First-principles data

With rVV10, we obtain for Po3TeSe8 (space group C2) an E_form of -0.04 eV per atom.

With r²SCAN, we obtain for the Sr-Ca-Ag-Li compound Sr5CaAg4Li2 (space group C2/m) an E_form of -0.15 eV per atom.

With HSE, we obtain for PbF2 (lead fluoride) (space group P4_2/mnm) (remark: doubtful: it includes the strain energy of another functional's geometry) an E_form of -2.36 eV per atom. As measured, PbF2 (orthorhombic, Pnma) has a formation enthalpy of -677 kJ/mol.

Calculations on ScVO4 (space group C2/m) with r²SCAN+D3(BJ) yield an E_form of -3.06 eV per atom.

Calculations on Sc5InN6 (space group Pmmm) with GGA-PBEsol yield an E_form of -1.67 eV per atom.

With PET-OMAD-S (machine-learned potential), we obtain for BeCd3Te4 (beryllium cadmium telluride) (space group I-42m) an E_form of -0.36 eV per atom.

With GGA-PBEsol, we obtain for Hg6SSeTe4 (space group P3m1) an E_form of -0.14 eV per atom.

Calculations on In2Ga2S3Se (space group Cm) with rVV10 yield an E_form of -0.62 eV per atom.

Calculations on Mg2SnGeN4 (space group Pmn2_1) with GGA-PBEsol (remark: doubtful: two programs disagree under PBEsol) yield an E_form of -0.54 eV per atom.

With GGA-PBEsol, we obtain for CaGaInS4 (space group P4/nbm) an E_form of -1.02 eV per atom.

With LAK, we obtain for the Ba-Mg-Cd compound Ba4MgCd (space group P4/mmm) (remark: doubtful: it includes the strain energy of another functional's geometry) an E_form of -0.14 eV per atom.

With MS-B86bl, we obtain for Ca2OTe (space group P4/nmm) an E_form of -2.25 eV per atom.

With GGA-PBEsol, we obtain for the Zn-Sn-Bi compound ZnSnBi2 (space group I-42d) an E_form of 0.11 eV per atom.

Calculations on BaPbCdO2Br2 (space group Cm) with r²SCAN+rVV10 yield an E_form of -1.90 eV per atom.

Calculations on CaNbB4 (calcium niobium boride) (space group P6/mmm) with optB88-vdW yield an E_form of -0.56 eV per atom.

With HSE, we obtain for Rb4AuHCl2 (space group P2/m) an E_form of -1.10 eV per atom.

Calculations on the Ti-Ir-Rh-Ga compound TiIrRhGa (space group I-4m2) with r²SCAN+SOC yield an E_form of -0.91 eV per atom.

Calculations on the Mo-Al-Rh compound Mo2AlRh (space group Cmmm) with SCAN yield an E_form of -0.23 eV per atom.

With r²SCAN, we obtain for the Nb-Ga-Pd compound Nb2Ga3Pd3 (space group C222) an E_form of -0.30 eV per atom.

With GGA-PBEsol, we obtain for Zn2TaN3 (zinc tantalum nitride) (space group Cmc2_1) an E_form of -0.57 eV per atom.

Calculations on K3AlGa2O6 (potassium aluminum gallium oxide) (space group C2/m) with HSE yield an E_form of -1.95 eV per atom.

With GGA-PBEsol, we obtain for AgCdSbO4 (space group I-4) an E_form of -0.84 eV per atom.

Calculations on Mg6AlGe (magnesium aluminum germanide) (space group P4/mmm) with PET-OMat-S (machine-learned potential) yield an E_form of -0.02 eV per atom.

Calculations on V5Fe (space group P4/mmm) with RPA@PBEsol (remark: doubtful: it includes the strain energy of another functional's geometry) yield an E_form of -0.08 eV per atom.

With r²SCAN+rVV10, we obtain for Al2CO (space group P-4m2) (remark: doubtful: it includes the strain energy of another functional's geometry) an E_form of -1.48 eV per atom.

Calculations on the Ti-V compound TiV3 (space group Fm-3m) with PET-MAD-S 1.6 (machine-learned potential) yield an E_form of 0.07 eV per atom.

Calculations on Ag2CdGeTe4 (space group I-42m) with MS0 yield an E_form of -0.18 eV per atom.

With mBEEF, we obtain for the Sr-Cu-In compound SrCu2In5 (space group C2/m) (remark: doubtful: it includes the strain energy of another functional's geometry) an E_form of -0.28 eV per atom.

With DFT-LDA, we obtain for HgB2C8N8 (space group P-3m1) an E_form of 0.37 eV per atom.

Calculations on Sb2AlP2As (space group P-3m1) with HSE yield an E_form of 0.04 eV per atom.

With GGA-PBEsol, we obtain for KNO2 (space group C2) an E_form of -1.01 eV per atom. Experiment gives KNO2 (phase not stated) a formation enthalpy of -88.5 kcal/mol (298 K).

Calculations on Sn2P2Te5 (space group P-3m1) with DFT-LDA yield an E_form of 0.00 eV per atom.